Computed values

IGZO (space group P2/m), Li atom occupying a Zn lattice site next to the H interstitial, no cation disorder, net spin moment per supercell 1 μB in charge state +1 and 0 μB in charge state 0 by HSE -> mass-weighted displacement ΔQ between charge states +1 and 0 2.62 amu^½ Å, largest single-atom relaxation between charge states +1 and 0 0.14 angstrom